1. C3Ge4PbSi6 (space group Imm2, orthorhombic): DFT (PBEsol) volume 17.4 Å³/atom
2. AuBr2ClK2Rb2 (space group P2/m, monoclinic), biaxially strained by +3.6% in the (001) plane: DFT (LDA) theoretical band gap 3.17 eV